Computed values

At the r2SCAN+rVV10 level, amorphous Te₅₂Se₂₆Ge₂₂ (remark: a learned potential made the glass) shows a density of 5.014 g/cc, an elastic modulus (E) of 17.9 GPa, a mean coordination number of 2.51, a bond length (mean) of 2.581 Å and a ΔE_form of -0.0242 eV per atom.

At the r2SCAN+rVV10 level, amorphous Si72Li28 oxide (remark: a learned potential made the glass) shows a density of 2.263 g/cc, an elastic modulus (E) of 61.5 GPa, a mean cation coordination number of 3.90, a bond length (mean) of 1.717 Å and a ΔE_form of -2.87 eV per atom.

According to r2SCAN+rVV10, amorphous Si₀.₇₉Ca₀.₂₁O₀.₉₇N₀.₅₅ (remark: a learned potential made the glass) has a density of 2.757 g/cc, an elastic modulus (E) of 110 GPa, a mean cation coordination number of 4.43, a bond length (mean) of 1.898 Å and a ΔE_form of -2.32 eV per atom.

According to r2SCAN+rVV10, amorphous Si50Ge20Se30 (remark: a learned potential made the glass) has a density of 3.645 g/cc, an elastic modulus (E) of 61.9 GPa, a mean coordination number of 3.38, a bond length (mean) of 2.375 Å and a ΔE_form of -0.0384 eV per atom.

At the a learned potential level, amorphous Ga15Ge7Si6Te43.9Se28.1 shows a density of 4.820 g/cc, a number density of 30.41 atoms/nm³ and a mean coordination number of 2.71.

At the a learned potential level, amorphous Si44Y28Mg20Al8 oxynitride with 17% N shows a density of 3.544 g/cc, a number density of 78.67 atoms/nm³ and a mean cation coordination number of 4.922.

At the r2SCAN+rVV10 level, amorphous Al₂O₃–HfO₂–Lu₂O₃–ZrO₂ (33.8 mol% Al₂O₃, 30.9 mol% HfO₂, 13.2 mol% Lu₂O₃, 22.1 mol% ZrO₂) (remark: a learned potential made the glass) shows a density of 6.215 g/cc, an elastic modulus (E) of 137 GPa, a mean cation coordination number of 5.48, a bond length (mean) of 2.023 Å and a ΔE_form of -3.50 eV per atom.

At the a learned potential level, amorphous Se₄₁As₃₉Sb₂₀ shows a density of 4.775 g/cc, a number density of 33.45 atoms/nm³ and a mean coordination number of 2.669.

At the r2SCAN+rVV10 level, amorphous SiO₂-Al₂O₃ (molar ratio 86.4:13.6) (remark: a learned potential made the glass) shows a density of 2.289 g/cc, an elastic modulus (E) of 69.7 GPa, a mean cation coordination number of 4.00, a bond length (mean) of 1.645 Å and a ΔE_form of -2.98 eV per atom.

At the r2SCAN+rVV10 level, amorphous SiO₂–Y₂O₃–Al₂O₃ (68.4 mol% SiO₂, 24.3 mol% Y₂O₃, 7.2 mol% Al₂O₃) (remark: a learned potential made the glass) shows a density of 3.562 g/cc, an elastic modulus (E) of 83.8 GPa, a mean cation coordination number of 4.93, a bond length (mean) of 1.978 Å and a ΔE_form of -3.33 eV per atom.

According to r2SCAN+rVV10, amorphous ZrO₂-doped HfO₂ (20 mol% ZrO₂) (remark: a learned potential made the glass) has a density of 8.575 g/cc, an elastic modulus (E) of 149 GPa, a mean cation coordination number of 6.48, a bond length (mean) of 2.113 Å and a ΔE_form of -3.70 eV per atom.

According to r2SCAN+rVV10, amorphous Si85Mg15 oxide (remark: a learned potential made the glass) has a density of 2.302 g/cc, an elastic modulus (E) of 68.3 GPa, a mean cation coordination number of 4.06, a bond length (mean) of 1.684 Å and a ΔE_form of -2.95 eV per atom.

At the DFT (r2SCAN) level, amorphous Cu₄₈Zr₃₆W₁₆ (remark: a learned potential made the glass) shows a density of 9.331 g/cc, a mean coordination number of 12.1, a bond length (mean) of 2.853 Å and a ΔE_form of 0.0635 eV per atom.

According to r2SCAN+rVV10, amorphous Te₄₀Se₃₁As₂₉ (remark: a learned potential made the glass) has a density of 5.060 g/cc, an elastic modulus (E) of 16.3 GPa, a bond length (mean) of 2.576 Å and a ΔE_form of 0.0515 eV per atom.

At the DFT (r2SCAN) level, amorphous Fe75B15C10 (remark: a learned potential made the glass) shows a density of 7.257 g/cc, a mean coordination number of 11.8, a bond length (mean) of 2.447 Å and a ΔE_form of 0.109 eV per atom.

According to r2SCAN+rVV10, amorphous Se₃₉Sb₃₇Ge₂₄ (remark: a learned potential made the glass) has a density of 5.282 g/cc, an elastic modulus (E) of 29.6 GPa, a mean coordination number of 2.93, a bond length (mean) of 2.625 Å and a ΔE_form of -0.0620 eV per atom.

At the r2SCAN+rVV10 level, amorphous Hf58Zr42 oxide (remark: a learned potential made the glass) shows a density of 7.750 g/cc, an elastic modulus (E) of 144 GPa, a mean cation coordination number of 6.50, a bond length (mean) of 2.119 Å and a ΔE_form of -3.70 eV per atom.

At the r2SCAN+rVV10 level, amorphous SiO₂–B₂O₃–Al₂O₃ (81 mol% SiO₂, 13.7 mol% B₂O₃, 5.4 mol% Al₂O₃) (remark: a learned potential made the glass) shows a density of 2.179 g/cc, an elastic modulus (E) of 58.2 GPa, a mean cation coordination number of 3.79, a bond length (mean) of 1.585 Å and a ΔE_form of -2.88 eV per atom.

At the r2SCAN+rVV10 level, amorphous SiO₂-B₂O₃ (molar ratio 89.5:10.5) (remark: a learned potential made the glass) shows a density of 2.074 g/cc, an elastic modulus (E) of 54.6 GPa, a mean cation coordination number of 3.81, a bond length (mean) of 1.583 Å and a ΔE_form of -2.89 eV per atom.

At the r2SCAN+rVV10 level, amorphous In₂O₃–ZnO–Ga₂O₃–SnO₂ (26.7 mol% In₂O₃, 53.3 mol% ZnO, 6.7 mol% Ga₂O₃, 13.3 mol% SnO₂) (remark: a learned potential made the glass) shows a density of 6.313 g/cc, an elastic modulus (E) of 111 GPa, a mean cation coordination number of 5.04, a bond length (mean) of 2.068 Å and a ΔE_form of -1.73 eV per atom.

According to r2SCAN+rVV10, amorphous Ge11In7S76Te6 (remark: a learned potential made the glass) has a density of 2.963 g/cc, an elastic modulus (E) of 16.1 GPa, a mean coordination number of 2.46, a bond length (mean) of 2.282 Å and a ΔE_form of -0.136 eV per atom.

According to r2SCAN+rVV10, amorphous La₂O₃-Al₂O₃ (molar ratio 83:17) (remark: a learned potential made the glass) has a density of 5.873 g/cc, an elastic modulus (E) of 84.9 GPa, a mean cation coordination number of 6.11, a bond length (mean) of 2.388 Å and a ΔE_form of -3.61 eV per atom.

According to r2SCAN+rVV10, amorphous SiO₂–CaO (75 mol% SiO₂, 25 mol% CaO) (remark: a learned potential made the glass) has a density of 2.552 g/cc, an elastic modulus (E) of 71.4 GPa, a mean cation coordination number of 4.45, a bond length (mean) of 1.872 Å and a ΔE_form of -3.07 eV per atom.

At the r2SCAN+rVV10 level, amorphous TiO₂-ZrO₂ (molar ratio 50:50) (remark: a learned potential made the glass) shows a density of 4.792 g/cc, an elastic modulus (E) of 132 GPa, a mean cation coordination number of 6.14, a bond length (mean) of 2.046 Å and a ΔE_form of -3.48 eV per atom.

According to r2SCAN+rVV10, amorphous Al₂O₃–SiO₂ (60 mol% Al₂O₃, 40 mol% SiO₂) (remark: a learned potential made the glass) has a density of 3.009 g/cc, an elastic modulus (E) of 141 GPa, a mean cation coordination number of 4.47, a bond length (mean) of 1.774 Å and a ΔE_form of -3.13 eV per atom.

According to r2SCAN+rVV10, amorphous Ge27As23Se31S19 (remark: a learned potential made the glass) has a density of 4.032 g/cc, an elastic modulus (E) of 20.8 GPa, a mean coordination number of 2.76, a bond length (mean) of 2.378 Å and a ΔE_form of -0.131 eV per atom.

At the DFT (r2SCAN) level, amorphous Fe₈₀B₁₅Ti₅ (remark: a learned potential made the glass) shows a density of 7.254 g/cc, a mean coordination number of 12.3, a bond length (mean) of 2.520 Å and a ΔE_form of 0.0261 eV per atom.

At the r2SCAN+rVV10 level, amorphous SiO₂–SrO–BaO (58 mol% SiO₂, 35 mol% SrO, 7 mol% BaO) (remark: a learned potential made the glass) shows a density of 3.455 g/cc, an elastic modulus (E) of 55.1 GPa, a mean cation coordination number of 5.20, a bond length (mean) of 2.185 Å and a ΔE_form of -3.16 eV per atom.

At the r2SCAN+rVV10 level, amorphous In87Sn13 oxide (remark: a learned potential made the glass) shows a density of 6.825 g/cc, an elastic modulus (E) of 111 GPa, a mean cation coordination number of 5.71, a bond length (mean) of 2.155 Å and a ΔE_form of -1.78 eV per atom.

At the r2SCAN+rVV10 level, amorphous Al70B30 oxide (remark: a learned potential made the glass) shows a density of 2.845 g/cc, an elastic modulus (E) of 125 GPa, a mean cation coordination number of 4.22, a bond length (mean) of 1.723 Å and a ΔE_form of -3.01 eV per atom.

At the r2SCAN+rVV10 level, amorphous Ga23Te77 (remark: a learned potential made the glass) shows a density of 5.462 g/cc, an elastic modulus (E) of 22.4 GPa, a mean coordination number of 2.85, a bond length (mean) of 2.728 Å and a ΔE_form of -0.120 eV per atom.

At the r2SCAN+rVV10 level, amorphous Se₃₉Ge₂₇Sb₂₃In₁₁ (remark: a learned potential made the glass) shows a density of 5.343 g/cc, an elastic modulus (E) of 31.8 GPa, a mean coordination number of 3.18, a bond length (mean) of 2.631 Å and a ΔE_form of -0.146 eV per atom.